With r²SCAN+rVV10, we obtain for monoclinic Cu2SiTe3 (space group Cc, #9) a conduction-band effective mass at 2° from [101] of 0.22 mₑ, a conduction-band effective mass at 2° from [10−1] of 0.40 mₑ and an electron effective mass along the b axis of 0.56 mₑ.
Calculations on orthorhombic TaNbAu4 (space group Cmmm, #65) with DFT-r2SCAN yield a shear modulus μ of 51.8 GPa, an elastic modulus (E) of 141 GPa, a Poisson ratio of 0.37, a calculated density of 16.8 g/cc, a bulk modulus −V(∂P/∂V) of 176 GPa and a universal elastic anisotropy index of 0.36.
Calculations on triclinic C12H10Br2N2Zn (space group P-1, #2) with r²SCAN+rVV10 yield a linear pressure coefficient of E_g of -74.7 meV/GPa, a calculated dE_g/d ln V of 0.86 eV, a calculated direct-gap volume deformation potential a_V of 0.58 eV and a bulk modulus −V(∂P/∂V) of 11.5 GPa.
With r²SCAN+U, we obtain for monoclinic SrEu2NpO6 (space group C2/m, #12) an electronic DOS at the Fermi energy of 1.03 per eV per atom.
Calculations on rhombohedral Ta2Mo3 (space group R-3m, #166) with DFT-r2SCAN yield a volume of 16.5 Å3/atom.
With DFT-r2SCAN, we obtain for ZrCu3Ga (space group P21/m) an orbital-resolved DOS at E_F for Zr 4d (eV⁻¹ per Zr atom) of 1.25, an orbital-resolved DOS at E_F for Cu 3d (eV⁻¹ per Cu atom) of 0.12, an orbital-resolved DOS at E_F for Ga 4s (eV⁻¹ per Ga atom) of 0.049 and an orbital-resolved DOS at E_F for Ga 4p (eV⁻¹ per Ga atom) of 0.34.
Calculations on monoclinic K2Cr2TiS6 (space group C2/m, #12) with DFT-r2SCAN yield a K 3p PDOS per atom integrated over occupied states of 6.0, a normalized first moment of the occupied K 3p projected density of states about the VBM of -13.93 eV, a Cr 3d PDOS per atom integrated over occupied states of 4.7, a normalized first moment of the occupied Cr 3d projected density of states about the VBM of -2.01 eV, a Ti 3d PDOS per atom integrated over occupied states of 2.5 and a S 3p PDOS per atom integrated over occupied states of 4.8.
With r²SCAN shifted to the HSE06 gap, we obtain for Na3NpO4 (space group Fmmm) a photon energy at which the direct absorption coefficient reaches 1 μm⁻¹ of 3.22 eV, a calculated absorption onset relative to the band gap of 0.00 eV, a photon energy at which the direct absorption coefficient reaches 10 μm⁻¹ of 3.22 eV, a direct contribution to the absorption coefficient at 589 nm of 0.00 per μm and an ideal PCE at 0.5 μm absorber thickness (direct transitions only) of 2.5 %.
Calculations on cubic PtCu3 (space group Pm-3m, #221) with DFT-r2SCAN yield an orbital-resolved DOS at E_F for Pt 5d (eV⁻¹ per Pt atom) of 0.28 and an orbital-resolved DOS at E_F for Cu 3d (eV⁻¹ per Cu atom) of 0.19.
Calculations on tetragonal Ca2Au4Al3Ge (space group P-4m2, #115) with DFT-r2SCAN yield an orbital-resolved DOS at E_F for Ca 3d (eV⁻¹ per Ca atom) of 0.37, an orbital-resolved DOS at E_F for Au 5d (eV⁻¹ per Au atom) of 0.092, an orbital-resolved DOS at E_F for Al 3p (eV⁻¹ per Al atom) of 0.48, an orbital-resolved DOS at E_F for Ge 4s (eV⁻¹ per Ge atom) of 0.060 and an orbital-resolved DOS at E_F for Ge 4p (eV⁻¹ per Ge atom) of 0.27.
With DFT-r2SCAN, we obtain for orthorhombic Hf3Co4P4 (space group Immm, #71) an orbital-resolved DOS at E_F for Hf 5d (eV⁻¹ per Hf atom) of 0.23, an orbital-resolved DOS at E_F for Co 3d (eV⁻¹ per Co atom) of 0.38 and an orbital-resolved DOS at E_F for P 3p (eV⁻¹ per P atom) of 0.067.
Calculations on monoclinic Cu5Al2Te7 (space group C2, #5) with r²SCAN+rVV10 yield a ρλ figure of merit along the worst transport axis of 29.8 ×10⁻¹⁶ Ω m².
With DFT-r2SCAN, we obtain for tetragonal PdPt9Al2 (space group P4/mmm, #123) an average Bader volume of Pd of 13.7 Å^3, an average Bader volume of Pt of 17.2 Å^3 and an average Bader volume of Al of 5.0 Å^3.
With DFT-r2SCAN, we obtain for trigonal YCo2P2 (space group P-3m1, #164) a formation energy of -0.95 eV/atom.
With DFT-r2SCAN, we obtain for hexagonal Gd3Mn2C6 (space group P6_3/m, #176) an average net Bader charge per Gd atom of 1.67 e, an average net Bader charge per Mn atom of 0.70 e and an average net Bader charge per C atom of -1.07 e.
Calculations on tetragonal Ni2IrGe (space group P4/mmm, #123) with DFT-r2SCAN yield a reflectivity for light of wavelength 450 nm of 60 %, a reflectivity for light of wavelength 550 nm of 61 %, a reflectivity for light of wavelength 633 nm of 64 % and a reflectivity for light of wavelength 650 nm of 63 %.
With DFT-r2SCAN, we obtain for tetragonal Au7GaBi2 (space group P-4m2, #115) a ρλ figure of merit along the worst transport axis of 30.9 ×10⁻¹⁶ Ω m².
Calculations on tetragonal Rh3PdPt4 (space group I4/mmm, #139) with DFT-r2SCAN yield a Drude plasma frequency of 6.36 eV, a root mean square (RMS) electron velocity on the Fermi surface of 4.10 ×10⁵ m/s, a figure of merit ρ_0λ of 5.97 ×10⁻¹⁶ Ω m², an ω_p,min of 5.77 eV, a ħω_p (max) of 6.64 eV and a ρλ product along the best axis of 5.45 ×10⁻¹⁶ Ω m².
Calculations on Na5CuO2S (space group P4/mmm) with r²SCAN shifted to the HSE06 gap yield a zero-frequency electronic refractive index of 1.74, a high-frequency dielectric constant ε_∞ of 3.03, a refractive index at 589 nm of 1.80, an optical anisotropy Δn in the long-wavelength limit of 0.010, a 589 nm birefringence of 0.004 and a reciprocal dispersive power of 18.
Calculations on SrGa3CmO7 (space group Cmm2) with DFT-r2SCAN yield a Ga 4s PDOS per atom integrated over occupied states of 0.5, a normalized first moment of the occupied Ga 4s projected density of states about the VBM of -5.44 eV, a Ga 4p PDOS per atom integrated over occupied states of 0.8, a normalized first moment of the occupied Ga 4p projected density of states about the VBM of -3.28 eV, a Cm 6d orbital occupancy per atom of 1.1 and a centroid of the occupied Cm 6d PDOS (VBM set to zero) of -2.63 eV.
With r²SCAN+rVV10, we obtain for triclinic C18H14BrN3O2 (space group P-1, #2) an EFG tensor eigenvalue V_zz for Br of 74.5 ×10²¹ V/m², a bromine electric field gradient (EFG) asymmetry parameter of 0.14, a Br NQCC (absolute value) of 556 MHz and a frequency of the uppermost Br NQR line of 279 MHz.
Calculations on orthorhombic BaPdHfSe3 (space group Cmcm, #63) with DFT-r2SCAN yield an average Bader volume of Ba of 25.8 Å^3, an average Bader volume of Pd of 19.4 Å^3, an average Bader volume of Hf of 13.8 Å^3 and an average Bader volume of Se of 28.4 Å^3.
With r²SCAN+rVV10, we obtain for monoclinic Ba3Pd2Sb4 (space group C2/m, #12) a reflectivity for light of wavelength 450 nm of 43 %, a reflectivity for light of wavelength 550 nm of 40 %, a reflectivity for light of wavelength 633 nm of 42 % and a reflectivity for light of wavelength 650 nm of 43 %.
Calculations on triclinic C3H19NNa2O12P2 (space group P-1, #2) with DFT-HSE06 yield a calculated band gap of 6.24 eV.